We ran r²SCAN on Na22Ge4S9 (P1) and found that its net magnetic moment μ is 0.0 μ_B/atom. We ran r²SCAN on La3Cu3As4 (I-43d) and found that its net magnetic moment μ is 0.0 μ_B/atom. We ran r²SCAN on Ti7V2Sn2C8 (P3m1) (remark: the magnetic order is undecided) and found that its net magnetic moment μ is 0.0 μ_B/atom. We ran r2SCAN+U+rVV10 on RbFe(SeO3)2 (R-3) and found that its net magnetic moment μ is 0.0 μ_B/atom. We ran r2SCANh on Ni8CrNb15O48 (P1) (remark: the magnetic order is undecided) and found that its net magnetic moment μ is 0.0 μ_B/atom. When Sr23O22(O2)2 (Pmmm) is calculated with r²SCAN (remark: the magnetic order is undecided), the net magnetic moment μ is 0.0 μ_B/atom. When Rb3Al11O18 (C2/m) is calculated with r2SCAN+rVV10, the net magnetic moment μ is 0.0 μ_B/atom. When BaTeSe (Cc) is calculated with r2SCAN+rVV10, the net magnetic moment μ is 0.0 μ_B/atom. When beta-cupric selenide is calculated with r²SCAN, the net magnetic moment μ is 0.0 μ_B/atom. When Cs3TiS3 (P-1) is calculated with r²SCAN, the net magnetic moment μ is 0.0 μ_B/atom. When La2PaO3Te2 (P4/nmm) is calculated with r²SCAN (remark: the magnetic order is undecided), the net magnetic moment μ is 0.1 μ_B/atom. When Ti33N40 (P4/m) is calculated with OFR2, the net magnetic moment μ is 0.0 μ_B/atom. When Hf3CoPt2Sn3 (Imm2) is calculated with r²SCAN (remark: the magnetic order is undecided), the net magnetic moment μ is 0.1 μ_B/atom. We ran r2SCAN0 on Li2Y(BH4)S2 (P3) and found that its net magnetic moment μ is 0.0 μ_B/atom. When quadruple perovskite BiMn7O12 (C2/m) is calculated with HSE (remark: the magnetic order is undecided), the net magnetic moment μ is 1.4 μ_B/atom. When NaLaSi4 (P-3m1) is calculated with r²SCAN, the net magnetic moment μ is 0.0 μ_B/atom.